Simulation summary

GGA-PBEsol gives barium (Ba) (Fm-3m) a density of states N(E) averaged over approximately E_F ± 0.4 eV of 1.698 states/eV per atom, a directionally averaged bare plasma frequency of 2.915 eV, an orientationally averaged ρλ figure of merit of 20.17 10⁻¹⁶ Ω m² and an E − E_bcc of 15.62 meV per atom.

PET-OMat-S (machine-learned potential) predicts that Cs2NaCoF6 (Fm-3m) has a polycrystalline longitudinal sound velocity of 3.560 km s⁻¹, a transverse wave speed c_T in a polycrystalline solid of 1.888 km s⁻¹ and an elastic-constant Debye temperature T_D of 244.9 K.

GGA-PBE predicts that potassium hexafluorobismuthate (KBiF6) (P4_2/mcm) (remark: doubtful) has a hole eff. mass (directional harmonic avg.) of 6.855 m_e.

mBJ predicts that magnesium germanium nitride (MgGeN2) (P3m1) (remark: doubtful) has a hole eff. mass (directional harmonic avg.) of 1.017 m_e.

rigid-ion Morse (force field) gives Sr3Ti2ZrO9 (P4/mmm) an average volume per atom of 12.9 Å3/atom.

GGA-PBE predicts that KScRu2O6 (Amm2) has a density of states N(E) averaged over approximately E_F ± 0.2 eV of 0.633 states/eV per atom, an electron spin polarization in an energy window around E_F of 17.66 % and a largest on-site spin moment of 0.557 Bohr magnetons.

bond-order (force field) gives ordered CdTe0.75Se0.25 (P-43m) (+1% equibiaxial strain in (111)) a strain energy of 1.509 meV per atom and an average in-plane stress (tensile positive) of 0.735 GPa.

PET-OMat-S (machine-learned potential) gives a sheet of TiSSe (constrained to the HfSSe lattice) (remark: without LO-TO splitting) a top zone-centre optical mode of 300 cm-1.